Q: What does PBEsol+DMFT give for CuSrBaO2Se [I4/mmm]?
A: The largest local d moment surviving at long times in the paramagnet is 0.016 μ_B, the instantaneous d-shell moment (maximum over sites) is 0.337 μ_B and the quasiparticle mass renormalization is 1.001.

Task: estimate the PBEsol+DMFT result for Co2PtSc [P4/mmm] (under an applied pressure of 10 GPa).
Answer: largest local d moment surviving at long times in the paramagnet 0.851 μ_B, instantaneous d-shell moment (maximum over sites) 1.595 μ_B and quasiparticle mass renormalization 2.395

Task: estimate the PBEsol+DMFT result for Ta4VCN4 [P3m1].
Answer: largest local d moment surviving at long times in the paramagnet 0.218 μ_B, instantaneous d-shell moment (maximum over sites) 1.725 μ_B and quasiparticle mass renormalization 1.136

Q: What does PBEsol+DMFT give for GaMo2C [R-3m] (lattice fixed to that of Cr2GaC)?
A: The largest local d moment surviving at long times in the paramagnet is 0.141 μ_B, the instantaneous d-shell moment (maximum over sites) is 1.736 μ_B and the quasiparticle mass renormalization is 1.098.

Task: estimate the PBEsol+DMFT result for 1T-palladium diselenide [P-3m1].
Answer: largest local d moment surviving at long times in the paramagnet 0.019 μ_B, instantaneous d-shell moment (maximum over sites) 0.952 μ_B and quasiparticle mass renormalization 1.034

Q: What does PBEsol+DMFT give for Cu2LuO4 [I41/a]?
A: The largest local d moment surviving at long times in the paramagnet is 0.325 μ_B, the instantaneous d-shell moment (maximum over sites) is 0.862 μ_B and the quasiparticle mass renormalization is 2.069.

Task: estimate the PBEsol+DMFT result for NiCuLa2Sb2 [P-6m2].
Answer: largest local d moment surviving at long times in the paramagnet 0.069 μ_B, instantaneous d-shell moment (maximum over sites) 0.974 μ_B and quasiparticle mass renormalization 1.088

Q: What does PBEsol+DMFT give for Ti2CuP3 [P-4m2]?
A: The largest local d moment surviving at long times in the paramagnet is 0.123 μ_B, the instantaneous d-shell moment (maximum over sites) is 1.590 μ_B and the quasiparticle mass renormalization is 1.123.